Calculated properties

When the neutral tin self-interstitial (Sn_i) in rhombohedral CdSnCl6 (R-3) (cell size N_atoms = 32) is calculated with PBEsol (remark: doubtful), the calculated largest gap near EF is 1.134 eV.